Calculated properties

With r2SCAN, we obtain for cubic TmRh3B (Pm-3m, no. 221) an elastic stiffness constant C11 of 384 GPa, an elastic stiffness constant C12 of 110 GPa and an elastic stiffness constant C44 of 78.1 GPa.

Calculations on orthorhombic CrNiP2 (Pmc21, no. 26) with r2SCAN yield an elastic stiffness constant C44 of 130 GPa, an elastic stiffness constant C55 of 118 GPa and an elastic stiffness constant C66 of 109 GPa.

Calculations on monoclinic Ba3SbO6 (P21/c, no. 14) with r2SCAN yield an elastic stiffness constant C11 of 133 GPa, an elastic stiffness constant C12 of 89.5 GPa, an elastic stiffness constant C13 of 67.2 GPa, an elastic stiffness constant C22 of 127 GPa, an elastic stiffness constant C23 of 55.9 GPa and an elastic stiffness constant C33 of 145 GPa.

Calculations on TaNb14Pt (Cmmm) with r2SCAN yield an elastic stiffness constant C44 of 62.6 GPa, an elastic stiffness constant C55 of 36.2 GPa and an elastic stiffness constant C66 of 22.0 GPa.

With r2SCAN, we obtain for orthorhombic WCr (Imma, no. 74) an elastic stiffness constant C11 of 449 GPa, an elastic stiffness constant C12 of 118 GPa, an elastic stiffness constant C13 of 106 GPa, an elastic stiffness constant C22 of 392 GPa, an elastic stiffness constant C23 of 187 GPa and an elastic stiffness constant C33 of 399 GPa.

With r²SCAN+rVV10, we obtain for monoclinic C6H4Cl2CuN2 (P21/c, no. 14) an elastic stiffness constant C44 of 3.1 GPa, an elastic stiffness constant C55 of 5.1 GPa, an elastic stiffness constant C66 of 6.2 GPa, an elastic stiffness constant C15 of 0.9 GPa, an elastic stiffness constant C25 of 0.0 GPa and an elastic stiffness constant C35 of 3.4 GPa.

With r2SCAN, we obtain for cubic EuTl3 (Pm-3m, no. 221) an elastic stiffness constant C11 of 53.4 GPa, an elastic stiffness constant C12 of 29.8 GPa and an elastic stiffness constant C44 of 20.8 GPa.

With r2SCAN, we obtain for monoclinic YScAg4 (C2/m, no. 12) an elastic stiffness constant C11 of 150 GPa, an elastic stiffness constant C12 of 70.6 GPa, an elastic stiffness constant C13 of 65.6 GPa, an elastic stiffness constant C22 of 109 GPa, an elastic stiffness constant C23 of 77.5 GPa and an elastic stiffness constant C33 of 117 GPa.

Calculations on cryolite-type sodium hexafluorovanadate(III) with r²SCAN+U yield an elastic stiffness constant C44 of 27.4 GPa, an elastic stiffness constant C55 of 20.8 GPa, an elastic stiffness constant C66 of 28.4 GPa, an elastic stiffness constant C15 of -1.7 GPa, an elastic stiffness constant C25 of -3.5 GPa and an elastic stiffness constant C35 of 8.3 GPa.

With r2SCAN, we obtain for monoclinic Sr3NiC4 (C2/m, no. 12) an elastic stiffness constant C46 of 12.0 GPa.

Calculations on monoclinic Si2Se3S (Cm, no. 8) with r²SCAN+rVV10 yield an elastic stiffness constant C44 of 1.0 GPa, an elastic stiffness constant C55 of 2.5 GPa, an elastic stiffness constant C66 of 5.9 GPa, an elastic stiffness constant C15 of -3.5 GPa, an elastic stiffness constant C25 of 2.4 GPa and an elastic stiffness constant C35 of 2.9 GPa.

Calculations on tetragonal Cu4Au (I4/m, no. 87) with r2SCAN yield an elastic stiffness constant C11 of 209 GPa, an elastic stiffness constant C12 of 123 GPa, an elastic stiffness constant C13 of 149 GPa, an elastic stiffness constant C33 of 188 GPa, an elastic stiffness constant C44 of 72.7 GPa and an elastic stiffness constant C66 of 42.2 GPa.

With r2SCAN, we obtain for hexagonal Pr4NS3Cl3 (P63mc, no. 186) an elastic stiffness constant C11 of 92.3 GPa, an elastic stiffness constant C12 of 51.6 GPa, an elastic stiffness constant C13 of 36.7 GPa, an elastic stiffness constant C33 of 121 GPa and an elastic stiffness constant C44 of 17.5 GPa.

With r2SCAN, we obtain for orthorhombic Pt2ZnAl3 (Pmc21, no. 26) an elastic stiffness constant C44 of 59.2 GPa, an elastic stiffness constant C55 of 92.4 GPa and an elastic stiffness constant C66 of 91.9 GPa.

Calculations on ScGaTeO6 (P-31c) with r2SCAN yield an elastic stiffness constant C11 of 339 GPa, an elastic stiffness constant C12 of 147 GPa, an elastic stiffness constant C13 of 112 GPa, an elastic stiffness constant C33 of 227 GPa, an elastic stiffness constant C44 of 103 GPa and an elastic stiffness constant C15 of 14.4 GPa.

Calculations on monoclinic Y6CO3N2 (C2/m, no. 12) with r2SCAN yield an elastic stiffness constant C46 of 6.3 GPa.

Calculations on Bi(SO3)F (P21/m) with r2SCAN (remark: elastically unstable) yield an elastic stiffness constant C11 of 68.0 GPa, an elastic stiffness constant C12 of 7.5 GPa, an elastic stiffness constant C13 of 8.0 GPa, an elastic stiffness constant C22 of 135 GPa, an elastic stiffness constant C23 of 14.5 GPa and an elastic stiffness constant C33 of 75.5 GPa.

Calculations on Ba8Fe8O21 (P1) with r²SCAN+U yield an elastic stiffness constant C44 of 47.9 GPa, an elastic stiffness constant C55 of 36.5 GPa, an elastic stiffness constant C66 of 59.9 GPa, an elastic stiffness constant C14 of -17.9 GPa, an elastic stiffness constant C15 of -3.0 GPa and an elastic stiffness constant C16 of 1.3 GPa.

With r2SCAN, we obtain for tetragonal VFe6Al (P4/mmm, no. 123) an elastic stiffness constant C11 of 294 GPa, an elastic stiffness constant C12 of 27.6 GPa, an elastic stiffness constant C13 of 130 GPa, an elastic stiffness constant C33 of 239 GPa, an elastic stiffness constant C44 of 119 GPa and an elastic stiffness constant C66 of 42.3 GPa.

With r2SCAN, we obtain for monoclinic Zr2TiNi4P4 (Pm, no. 6) an elastic stiffness constant C46 of -1.9 GPa.

With r2SCAN, we obtain for monoclinic SrIrO3 (C2/c, no. 15) (remark: elastically unstable) an elastic stiffness constant C11 of 105 GPa, an elastic stiffness constant C12 of 73.6 GPa, an elastic stiffness constant C13 of 69.5 GPa, an elastic stiffness constant C22 of 125 GPa, an elastic stiffness constant C23 of 57.5 GPa and an elastic stiffness constant C33 of 307 GPa.

With r2SCAN, we obtain for BaBiGaO4 (P21/m) an elastic stiffness constant C11 of 41.9 GPa, an elastic stiffness constant C12 of 25.5 GPa, an elastic stiffness constant C13 of 32.1 GPa, an elastic stiffness constant C22 of 109 GPa, an elastic stiffness constant C23 of 31.5 GPa and an elastic stiffness constant C33 of 79.3 GPa.

With r2SCAN, we obtain for columbite-type zinc metavanadate an elastic stiffness constant C44 of 70.3 GPa, an elastic stiffness constant C55 of 90.7 GPa and an elastic stiffness constant C66 of 31.5 GPa.

Calculations on W2N (P63/mmc) with r2SCAN yield an elastic stiffness constant C11 of 550 GPa, an elastic stiffness constant C12 of 334 GPa, an elastic stiffness constant C13 of 216 GPa, an elastic stiffness constant C33 of 742 GPa and an elastic stiffness constant C44 of 135 GPa.

With r2SCAN, we obtain for monoclinic Ca2Zn3Ga (Cm, no. 8) an elastic stiffness constant C11 of 83.4 GPa, an elastic stiffness constant C12 of 29.3 GPa, an elastic stiffness constant C13 of 34.8 GPa, an elastic stiffness constant C22 of 125 GPa, an elastic stiffness constant C23 of 24.0 GPa and an elastic stiffness constant C33 of 91.4 GPa.

With r2SCAN, we obtain for monoclinic SrBi(BF4)F6 (P21/c, no. 14) an elastic stiffness constant C44 of 20.8 GPa, an elastic stiffness constant C55 of 9.9 GPa, an elastic stiffness constant C66 of 10.1 GPa, an elastic stiffness constant C15 of 2.5 GPa, an elastic stiffness constant C25 of 0.7 GPa and an elastic stiffness constant C35 of 1.1 GPa.

Calculations on La2Co2Ga (Immm) with r2SCAN yield an elastic stiffness constant C44 of 4.8 GPa, an elastic stiffness constant C55 of 10.3 GPa and an elastic stiffness constant C66 of 21.5 GPa.

Calculations on Ni4CuSn (C2/m) with r2SCAN yield an elastic stiffness constant C44 of 98.9 GPa, an elastic stiffness constant C55 of 56.8 GPa, an elastic stiffness constant C66 of 92.0 GPa, an elastic stiffness constant C15 of 28.2 GPa, an elastic stiffness constant C25 of 2.5 GPa and an elastic stiffness constant C35 of -23.3 GPa.

Calculations on tetragonal Nb4CrRu3 (P4/mmm, no. 123) with r2SCAN yield an elastic stiffness constant C11 of 323 GPa, an elastic stiffness constant C12 of 179 GPa, an elastic stiffness constant C13 of 216 GPa, an elastic stiffness constant C33 of 292 GPa, an elastic stiffness constant C44 of 67.3 GPa and an elastic stiffness constant C66 of 72.1 GPa.

Calculations on monoclinic La4GaTe2Se (P2/m, no. 10) with r²SCAN+rVV10 yield an elastic stiffness constant C44 of 49.0 GPa, an elastic stiffness constant C55 of 48.7 GPa, an elastic stiffness constant C66 of 34.2 GPa, an elastic stiffness constant C15 of -20.8 GPa, an elastic stiffness constant C25 of 21.7 GPa and an elastic stiffness constant C35 of 0.5 GPa.

With r2SCAN, we obtain for Ni3Pt2Si2 (C2/m) an elastic stiffness constant C11 of 345 GPa, an elastic stiffness constant C12 of 207 GPa, an elastic stiffness constant C13 of 177 GPa, an elastic stiffness constant C22 of 328 GPa, an elastic stiffness constant C23 of 165 GPa and an elastic stiffness constant C33 of 274 GPa.

Calculations on orthorhombic Mg2Zn2In3 (Cmmm, no. 65) with r2SCAN yield an elastic stiffness constant C11 of 87.0 GPa, an elastic stiffness constant C12 of 39.9 GPa, an elastic stiffness constant C13 of 34.6 GPa, an elastic stiffness constant C22 of 86.4 GPa, an elastic stiffness constant C23 of 53.5 GPa and an elastic stiffness constant C33 of 46.5 GPa.